Relaxed structures from a DFT study of interstitial Zn at the Ga core of the 30° Shockley partial in GaSb (F-43m)

They can include metastable forms and reference structures, such as a clean host or a free molecule. Learned potentials proposed many of the starting structures, and made any amorphous part.

The defect in the perfect supercell (Ga288Sb288Zn), relaxed in r2SCAN:
577
Lattice="22.5373 -21.2484 0 22.5373 21.2484 0 0 0 17.3492" pbc="T T T"
Sb 22.536 -18.593 0.001
Ga 25.04 -17.708 0.002
Sb 25.04 -15.052 0.004
Sb 17.529 -15.049 0.001
Ga 20.033 -14.165 0.002
Ga 27.543 -14.168 0.005
Sb 12.521 -11.507 0
Sb 20.031 -11.509 0.003
Sb 27.542 -11.512 0.006
Ga 15.025 -10.623 0.001
Ga 22.534 -10.625 0.005
Ga 30.045 -10.628 0.013
Sb 15.024 -7.968 0.002
Sb 22.527 -7.969 0.007
Sb 30.031 -7.972 0.006
Ga 10.018 -7.081 -0.001
Ga 17.527 -7.082 0.003
Ga 25.027 -7.083 0.012
Sb 10.017 -4.426 0.001
Sb 17.529 -4.427 0.004
Sb 25.038 -4.427 0.006
Sb 32.558 -4.433 0.015
Sb 40.066 -4.439 0.017
Ga 5.008 -3.54 -0.001
Ga 12.52 -3.541 0.003
Ga 20.032 -3.543 0.005
Ga 27.541 -3.541 0.012
Sb 5.007 -0.885 0.001
Sb 12.52 -0.886 0.004
Sb 20.034 -0.888 0.004
Sb 27.545 -0.885 0.004
Sb 35.054 -0.869 0.001
Sb 42.57 -0.888 0.002
Ga -0.002 -0.001 0
Ga 7.511 0 0.002
Ga 15.024 -0.002 0.004
Ga 22.537 -0.001 0.004
Ga 30.048 0.004 0.008
Ga 37.563 0.004 0.007
Sb 7.511 2.655 0.004
Sb 15.025 2.653 0.004
Sb 22.538 2.655 0.002
Sb 30.05 2.66 0.002
Sb 37.563 2.659 0.001
Ga 10.016 3.541 0.004
Ga 17.53 3.537 0.003
Ga 25.042 3.542 0.002
Ga 40.067 3.544 0.001
Ga 32.55 3.555 0.006
Sb 10.019 6.196 0.007
Sb 17.532 6.191 0.004
Sb 25.044 6.197 0
Sb 32.553 6.208 0.002
Ga 12.524 7.085 0.006
Ga 20.035 7.082 0
Ga 27.547 7.084 0
Ga 35.059 7.087 0.001
Sb 12.532 9.739 0.024
Sb 20.036 9.737 0.003
Ga 15.045 10.62 0.006
Ga 22.54 10.623 -0.002
Ga 30.051 10.627 -0.002
Sb 22.544 13.279 0
Ga 17.539 14.147 0.002
Sb 25.042 16.821 -0.002
Ga 20.029 17.703 0.001
Ga 32.532 -7.093 0.066
Ga 35.056 -3.52 0.062
Sb 15.061 13.254 0.118
Ga 21.287 -17.703 2.17
Sb 28.794 -15.056 2.174
Sb 21.286 -15.048 2.171
Ga 16.277 -14.164 2.17
Ga 23.789 -14.164 2.172
Sb 16.276 -11.509 2.17
Sb 23.788 -11.509 2.173
Sb 31.299 -11.518 2.176
Ga 11.269 -10.622 2.168
Ga 18.78 -10.623 2.172
Ga 26.291 -10.624 2.175
Ga 33.789 -10.599 2.178
Sb 11.269 -7.967 2.168
Sb 18.776 -7.968 2.173
Sb 26.285 -7.969 2.175
Sb 33.842 -7.962 2.181
Ga 13.772 -7.082 2.17
Ga 21.278 -7.082 2.175
Ga 28.788 -7.085 2.179
Zn 36.302 -7.078 2.195
Sb 36.313 -4.464 2.176
Sb 6.261 -4.425 2.167
Sb 13.773 -4.427 2.171
Sb 21.284 -4.427 2.174
Sb 28.798 -4.428 2.175
Ga 8.765 -3.54 2.169
Ga 16.276 -3.542 2.172
Ga 23.787 -3.54 2.175
Ga 31.304 -3.543 2.18
Ga 38.782 -3.536 2.17
Sb 1.25 -0.887 2.168
Sb 8.764 -0.885 2.17
Sb 16.277 -0.887 2.173
Sb 23.789 -0.885 2.172
Sb 31.304 -0.885 2.171
Sb 38.82 -0.882 2.17
Ga 3.753 -0.001 2.169
Ga 11.268 0 2.172
Ga 18.781 -0.003 2.172
Ga 26.293 0.002 2.172
Ga 33.805 0.01 2.174
Ga 41.319 0.006 2.169
Sb 3.754 2.654 2.171
Sb 11.269 2.655 2.173
Sb 18.783 2.651 2.17
Sb 26.294 2.657 2.17
Sb 33.804 2.665 2.17
Sb 41.322 2.66 2.169
Ga 6.257 3.538 2.172
Ga 13.773 3.541 2.172
Ga 21.286 3.54 2.17
Ga 28.797 3.545 2.17
Ga 36.31 3.545 2.169
Sb 13.776 6.195 2.174
Sb 21.288 6.196 2.169
Sb 28.799 6.2 2.168
Sb 36.31 6.2 2.169
Ga 8.76 7.079 2.174
Ga 16.281 7.079 2.174
Ga 23.791 7.083 2.168
Ga 31.301 7.091 2.17
Sb 16.28 9.73 2.183
Sb 23.793 9.738 2.167
Sb 31.302 9.745 2.168
Ga 18.78 10.626 2.17
Ga 26.296 10.625 2.166
Sb 18.79 13.281 2.18
Sb 26.3 13.281 2.164
Ga 21.29 14.161 2.17
Ga 28.802 14.169 2.166
Sb 21.286 16.818 2.168
Ga 23.788 17.706 2.167
Sb 22.537 -18.593 4.338
Ga 25.04 -17.707 4.34
Sb 25.04 -15.051 4.341
Sb 17.53 -15.049 4.338
Ga 20.033 -14.164 4.339
Ga 27.544 -14.166 4.342
Sb 12.521 -11.507 4.337
Sb 20.032 -11.508 4.34
Sb 27.543 -11.511 4.343
Ga 15.025 -10.623 4.338
Ga 22.535 -10.623 4.341
Ga 30.046 -10.624 4.34
Sb 15.023 -7.967 4.339
Sb 22.532 -7.968 4.342
Sb 30.042 -7.968 4.346
Ga 10.018 -7.08 4.337
Ga 17.525 -7.082 4.34
Ga 25.034 -7.082 4.342
Ga 32.55 -7.099 4.312
Sb 10.017 -4.426 4.338
Sb 17.528 -4.426 4.341
Sb 25.041 -4.426 4.342
Sb 32.565 -4.436 4.338
Sb 40.061 -4.438 4.326
Ga 5.009 -3.539 4.336
Ga 12.521 -3.541 4.339
Ga 20.032 -3.542 4.342
Ga 27.544 -3.54 4.34
Ga 35.07 -3.533 4.308
Sb 5.008 -0.884 4.337
Sb 12.52 -0.886 4.34
Sb 20.034 -0.887 4.341
Sb 27.547 -0.884 4.34
Sb 35.056 -0.878 4.34
Sb 42.57 -0.888 4.335
Ga -0.002 -0.001 4.337
Ga 7.512 0.001 4.339
Ga 15.024 -0.001 4.341
Ga 22.537 0.001 4.34
Ga 30.05 0.003 4.337
Ga 37.561 0.004 4.334
Sb 7.513 2.656 4.34
Sb 15.026 2.653 4.34
Sb 22.538 2.656 4.338
Sb 30.05 2.659 4.338
Sb 37.563 2.659 4.337
Ga 10.017 3.543 4.341
Ga 17.532 3.533 4.339
Ga 25.041 3.542 4.338
Ga 32.553 3.55 4.337
Ga 40.067 3.544 4.337
Sb 10.019 6.198 4.341
Sb 17.535 6.186 4.337
Sb 25.043 6.198 4.337
Sb 32.553 6.204 4.337
Ga 12.523 7.091 4.339
Ga 20.035 7.081 4.337
Ga 27.546 7.085 4.337
Ga 35.058 7.086 4.337
Sb 12.53 9.745 4.333
Sb 20.038 9.737 4.336
Sb 27.548 9.741 4.335
Ga 22.541 10.623 4.336
Ga 30.05 10.63 4.335
Sb 15.02 13.283 4.305
Sb 22.551 13.279 4.333
Sb 30.052 13.284 4.335
Ga 25.051 14.167 4.333
Sb 25.044 16.822 4.334
Ga 20.023 17.702 4.333
Ga 15.036 10.646 4.353
Ga 17.512 14.147 4.351
Ga 21.285 -17.706 6.506
Sb 21.285 -15.05 6.508
Sb 28.799 -15.05 6.509
Ga 16.277 -14.163 6.506
Ga 23.788 -14.165 6.509
Sb 16.276 -11.508 6.507
Sb 23.787 -11.51 6.51
Sb 31.305 -11.508 6.506
Ga 11.27 -10.621 6.505
Ga 18.78 -10.623 6.508
Ga 26.29 -10.624 6.51
Sb 11.269 -7.966 6.505
Sb 18.776 -7.967 6.508
Sb 26.284 -7.968 6.511
Sb 33.816 -7.966 6.491
Ga 13.772 -7.081 6.507
Ga 21.278 -7.082 6.508
Ga 28.786 -7.082 6.505
Ga 36.334 -7.101 6.465
Sb 6.261 -4.424 6.504
Sb 13.772 -4.426 6.508
Sb 21.284 -4.427 6.51
Sb 28.798 -4.426 6.508
Sb 36.312 -4.437 6.486
Ga 8.765 -3.54 6.506
Ga 16.276 -3.542 6.51
Ga 23.787 -3.54 6.508
Ga 31.303 -3.54 6.492
Ga 38.813 -3.546 6.492
Sb 1.253 -0.884 6.504
Sb 8.764 -0.885 6.507
Sb 16.277 -0.887 6.51
Sb 23.79 -0.885 6.508
Sb 31.303 -0.883 6.505
Sb 38.815 -0.888 6.501
Ga 3.757 0.002 6.506
Ga 11.268 -0.001 6.509
Ga 18.782 -0.004 6.51
Ga 26.293 0.002 6.506
Ga 33.804 0.013 6.5
Ga 41.318 0 6.502
Sb 3.757 2.657 6.508
Sb 11.269 2.654 6.509
Sb 18.783 2.65 6.508
Sb 26.294 2.658 6.506
Sb 33.805 2.667 6.507
Sb 41.319 2.656 6.505
Ga 6.261 3.543 6.508
Ga 13.773 3.539 6.509
Ga 21.286 3.54 6.507
Ga 28.797 3.545 6.504
Ga 36.311 3.546 6.504
Sb 13.776 6.194 6.505
Sb 21.288 6.195 6.505
Sb 28.799 6.201 6.505
Sb 36.311 6.201 6.506
Ga 8.766 7.084 6.508
Ga 16.285 7.065 6.507
Ga 23.791 7.082 6.506
Ga 31.301 7.091 6.503
Sb 16.291 9.715 6.5
Sb 23.794 9.738 6.504
Sb 31.302 9.745 6.503
Ga 11.274 10.627 6.498
Ga 18.789 10.619 6.508
Ga 26.297 10.625 6.503
Sb 18.81 13.276 6.496
Sb 26.3 13.281 6.503
Ga 21.305 14.165 6.503
Ga 28.802 14.169 6.504
Sb 21.289 16.821 6.498
Ga 23.791 17.708 6.503
Ga 32.544 -7.079 8.641
Ga 35.052 -3.532 8.636
Sb 15.075 13.244 8.605
Sb 22.538 -18.591 8.675
Ga 25.042 -17.706 8.676
Sb 25.041 -15.05 8.677
Sb 17.529 -15.05 8.675
Ga 20.033 -14.165 8.676
Ga 27.546 -14.166 8.678
Sb 12.521 -11.506 8.674
Sb 20.031 -11.509 8.677
Sb 27.544 -11.51 8.678
Ga 15.025 -10.622 8.675
Ga 22.534 -10.624 8.678
Ga 30.049 -10.627 8.672
Sb 15.023 -7.967 8.676
Sb 22.527 -7.969 8.677
Sb 30.042 -7.97 8.674
Ga 10.019 -7.081 8.674
Ga 17.526 -7.082 8.678
Ga 25.027 -7.082 8.674
Sb 10.017 -4.426 8.675
Sb 17.529 -4.427 8.678
Sb 25.038 -4.426 8.678
Sb 32.552 -4.424 8.667
Sb 40.074 -4.431 8.66
Ga 5.01 -3.539 8.673
Ga 12.521 -3.541 8.677
Ga 20.033 -3.543 8.679
Ga 27.542 -3.538 8.672
Sb 5.009 -0.884 8.675
Sb 12.52 -0.886 8.678
Sb 20.034 -0.888 8.678
Sb 27.545 -0.882 8.676
Sb 35.059 -0.876 8.668
Sb 42.572 -0.885 8.671
Ga 0.002 0.001 8.673
Ga 7.513 0.001 8.676
Ga 15.024 -0.003 8.679
Ga 22.537 0 8.677
Ga 30.047 0.006 8.669
Ga 37.566 0.003 8.666
Sb 7.513 2.656 8.677
Sb 15.025 2.652 8.677
Sb 22.539 2.655 8.675
Sb 30.05 2.662 8.674
Sb 37.564 2.659 8.673
Ga 10.017 3.54 8.678
Ga 17.532 3.531 8.678
Ga 25.042 3.542 8.675
Ga 40.068 3.543 8.673
Ga 32.55 3.557 8.669
Sb 10.018 6.196 8.677
Sb 17.536 6.185 8.676
Sb 25.044 6.197 8.674
Sb 32.552 6.21 8.672
Ga 12.525 7.076 8.675
Ga 20.038 7.077 8.676
Ga 27.547 7.085 8.673
Ga 35.059 7.087 8.674
Sb 12.527 9.733 8.667
Sb 20.043 9.733 8.674
Sb 27.549 9.74 8.672
Ga 15.042 10.59 8.666
Ga 22.545 10.623 8.674
Ga 30.051 10.628 8.673
Sb 22.552 13.279 8.672
Sb 30.053 13.283 8.672
Ga 17.567 14.161 8.661
Ga 25.052 14.167 8.672
Sb 25.045 16.823 8.671
Ga 20.041 17.706 8.669
Ga 21.287 -17.706 10.844
Sb 28.796 -15.053 10.847
Sb 21.285 -15.05 10.845
Ga 16.278 -14.163 10.844
Ga 23.789 -14.166 10.845
Sb 16.277 -11.508 10.844
Sb 23.787 -11.51 10.847
Sb 31.296 -11.515 10.845
Ga 11.27 -10.622 10.843
Ga 18.78 -10.623 10.846
Ga 26.291 -10.627 10.845
Sb 11.269 -7.967 10.843
Sb 18.777 -7.968 10.846
Sb 26.275 -7.97 10.842
Sb 33.789 -7.995 10.814
Ga 13.773 -7.082 10.845
Ga 21.28 -7.083 10.847
Ga 28.773 -7.082 10.829
Ga 36.373 -7.127 10.753
Sb 6.262 -4.425 10.842
Sb 13.772 -4.427 10.846
Sb 21.284 -4.427 10.848
Sb 28.788 -4.426 10.845
Sb 36.33 -4.402 10.809
Ga 8.766 -3.54 10.844
Ga 16.276 -3.543 10.847
Ga 23.788 -3.54 10.847
Ga 31.287 -3.529 10.82
Ga 38.851 -3.534 10.838
Sb 1.253 -0.885 10.842
Sb 8.764 -0.885 10.845
Sb 16.276 -0.888 10.847
Sb 23.789 -0.885 10.846
Sb 31.299 -0.874 10.842
Sb 38.818 -0.879 10.839
Ga 3.756 0.001 10.843
Ga 11.268 -0.001 10.846
Ga 18.782 -0.006 10.847
Ga 26.292 0.002 10.844
Ga 33.797 0.025 10.823
Ga 41.325 0.002 10.841
Sb 18.784 2.648 10.845
Sb 3.756 2.656 10.845
Sb 11.268 2.654 10.847
Sb 26.294 2.657 10.844
Sb 33.803 2.675 10.837
Sb 41.32 2.659 10.843
Ga 6.26 3.54 10.846
Ga 13.774 3.536 10.847
Ga 21.287 3.537 10.844
Ga 28.797 3.545 10.843
Ga 36.313 3.546 10.841
Sb 13.776 6.191 10.845
Sb 21.29 6.192 10.844
Sb 28.799 6.2 10.842
Sb 36.311 6.201 10.843
Ga 8.765 7.076 10.847
Ga 16.284 7.066 10.845
Ga 23.793 7.081 10.843
Ga 31.301 7.09 10.842
Sb 16.291 9.722 10.84
Sb 23.797 9.737 10.841
Sb 31.303 9.744 10.842
Ga 11.274 10.586 10.844
Ga 18.794 10.616 10.844
Ga 26.299 10.625 10.841
Sb 18.8 13.273 10.837
Sb 26.303 13.281 10.84
Ga 21.302 14.165 10.839
Ga 28.804 14.169 10.841
Sb 21.291 16.821 10.839
Ga 23.794 17.708 10.841
Sb 22.535 -18.594 13.013
Ga 25.039 -17.71 13.014
Sb 25.036 -15.055 13.015
Sb 17.532 -15.044 13.013
Ga 20.036 -14.162 13.014
Ga 27.54 -14.176 13.017
Sb 12.521 -11.508 13.011
Sb 20.033 -11.507 13.014
Sb 27.533 -11.521 13.017
Ga 30.039 -10.655 13.02
Ga 15.025 -10.623 13.013
Ga 22.537 -10.623 13.016
Sb 15.024 -7.968 13.013
Sb 22.531 -7.968 13.015
Sb 29.961 -8 13.019
Ga 10.019 -7.081 13.012
Ga 17.527 -7.083 13.015
Ga 25.032 -7.081 13.015
Ga 32.453 -7.126 13.027
Ga 35.078 -6.211 13.04
Sb 10.017 -4.426 13.012
Sb 17.528 -4.428 13.016
Sb 25.038 -4.426 13.016
Sb 32.517 -4.401 13.018
Sb 40.078 -4.428 13.013
Ga 5.01 -3.54 13.011
Ga 12.521 -3.542 13.014
Ga 20.032 -3.543 13.016
Ga 27.541 -3.538 13.017
Ga 35.064 -3.43 13.019
Sb 5.008 -0.885 13.012
Sb 12.52 -0.887 13.015
Sb 20.034 -0.888 13.016
Sb 27.543 -0.883 13.014
Sb 42.572 -0.886 13.012
Sb 35.058 -0.79 13.014
Ga 0.001 -0.001 13.011
Ga 7.512 0 13.014
Ga 15.024 -0.003 13.016
Ga 22.537 -0.001 13.015
Ga 30.045 0.005 13.014
Ga 37.587 0.02 13.014
Sb 7.511 2.655 13.016
Sb 15.025 2.652 13.016
Sb 22.538 2.654 13.014
Sb 30.049 2.66 13.012
Sb 37.57 2.671 13.012
Ga 10.016 3.538 13.016
Ga 17.532 3.531 13.013
Ga 25.042 3.541 13.013
Ga 32.55 3.55 13.011
Ga 40.074 3.551 13.012
Sb 10.017 6.194 13.017
Sb 17.536 6.185 13.013
Sb 25.044 6.196 13.012
Sb 32.553 6.205 13.01
Ga 12.524 7.069 13.017
Ga 20.038 7.076 13.012
Ga 27.547 7.084 13.011
Ga 35.059 7.085 13.012
Sb 12.524 9.725 13.019
Sb 20.043 9.732 13.013
Sb 27.549 9.74 13.01
Ga 15.037 10.579 13.015
Ga 22.545 10.622 13.01
Ga 30.051 10.628 13.011
Sb 15.071 13.245 13.013
Sb 22.55 13.278 13.009
Sb 30.053 13.283 13.011
Ga 17.573 14.166 13.012
Ga 25.051 14.166 13.008
Sb 25.044 16.822 13.01
Ga 20.045 17.707 13.011
Ga 21.286 -17.706 15.182
Sb 21.284 -15.051 15.183
Sb 28.796 -15.054 15.186
Ga 16.278 -14.163 15.182
Ga 23.788 -14.167 15.184
Sb 16.277 -11.508 15.182
Sb 23.785 -11.511 15.185
Sb 31.298 -11.516 15.192
Ga 11.27 -10.622 15.18
Ga 18.781 -10.623 15.183
Ga 26.288 -10.628 15.188
Sb 11.27 -7.967 15.18
Sb 18.779 -7.968 15.184
Sb 26.269 -7.971 15.189
Sb 33.793 -7.994 15.234
Ga 13.773 -7.082 15.182
Ga 21.281 -7.083 15.185
Ga 28.764 -7.083 15.205
Sb 6.261 -4.425 15.18
Sb 13.772 -4.427 15.183
Sb 21.284 -4.428 15.185
Sb 28.788 -4.428 15.188
Sb 36.325 -4.409 15.229
Ga 8.765 -3.541 15.181
Ga 16.276 -3.543 15.184
Ga 23.787 -3.541 15.187
Ga 31.288 -3.532 15.221
Ga 38.845 -3.538 15.19
Sb 1.251 -0.886 15.18
Sb 8.763 -0.886 15.183
Sb 16.276 -0.887 15.185
Sb 23.789 -0.886 15.184
Sb 31.298 -0.877 15.184
Sb 38.817 -0.882 15.186
Ga 3.755 0 15.181
Ga 11.267 -0.002 15.184
Ga 18.781 -0.004 15.185
Ga 26.292 0.001 15.185
Ga 33.794 0.031 15.201
Ga 41.322 0.002 15.182
Sb 3.754 2.655 15.183
Sb 11.268 2.653 15.185
Sb 18.783 2.651 15.184
Sb 26.294 2.656 15.182
Sb 33.801 2.679 15.184
Sb 41.319 2.658 15.182
Ga 6.259 3.539 15.185
Ga 13.773 3.537 15.185
Ga 21.286 3.539 15.182
Ga 28.797 3.544 15.182
Ga 36.312 3.547 15.183
Sb 13.776 6.192 15.187
Sb 21.288 6.194 15.182
Sb 28.799 6.2 15.18
Sb 36.311 6.202 15.181
Ga 8.764 7.075 15.188
Ga 16.284 7.068 15.181
Ga 23.791 7.082 15.181
Ga 31.302 7.088 15.18
Sb 16.289 9.721 15.19
Sb 23.794 9.737 15.18
Sb 31.303 9.742 15.179
Ga 11.275 10.589 15.198
Ga 18.789 10.618 15.179
Ga 26.297 10.625 15.178
Sb 18.802 13.274 15.187
Sb 26.298 13.281 15.178
Ga 21.3 14.163 15.177
Ga 28.801 14.168 15.179
Sb 21.288 16.819 15.183
Ga 23.791 17.706 15.179
Ga 36.397 -7.148 15.302
Sb 27.548 9.74 17.347
Sb 30.052 13.282 17.347
Ga 25.046 14.166 17.347
